Computed values

Task: estimate the PBEsol on HSE06 geometries result for the O–Y complex (O_N–Y_Al) in AlN (charge 0, spin 1/2, about C1 symmetry, nucleus: Al with 4 N at 1.86 to 1.90 Å, 3.09 Å from the atom with the most spin) (remark: this charge is never the stable one).
Answer: ∫(ρ↑ − ρ↓) dV over the atom's Voronoi cell 0.015 electrons

Task: estimate the DD-PBE0 on HSE06 geometries result for the O–S complex (O_As–S_As) in GaAs (charge +1, spin 1/2, about Cs symmetry, nucleus: Ga with 2 As at 2.48 Å and 1 S at 2.50 Å, with the most spin) (remark: this charge is never the stable one).
Answer: ∫(ρ↑ − ρ↓) dV over the atom's Voronoi cell 0.386 electrons

Q: What does DD-PBE0 on HSE06 geometries give for Zr incorporated on the Y sublattice in cubic Y2O3 (No. 206) (charge 0, spin 1/2, on the Y site with 6 O at a mean 2.28 Å, about C3 symmetry, nucleus: Y with 6 O at 2.24 to 2.34 Å, 3.81 Å from the atom with the most spin, mean of 3 alike)?
A: The ∫(ρ↑ − ρ↓) dV over the atom's Voronoi cell is 0.050 electrons.

Q: What does HSE06 hybrid DFT give for Pt incorporated on the Ga sublattice in GaP (charge +1, spin 1, about Cs symmetry, nucleus: P with 1 Pt at 2.34 Å and 3 Ga at 2.38 to 2.39 Å, 2.34 Å from the atom with the most spin) (remark: the ground state is unsure)?
A: The ∫(ρ↑ − ρ↓) dV over the atom's Voronoi cell is 0.280 electrons, the integrated s spin density inside the atomic PAW sphere is 0.013 electrons, the p-orbital spin population in the atom's PAW sphere is 0.143 electrons and the N_d↑ − N_d↓ in the atom's PAW sphere is 0.004 electrons.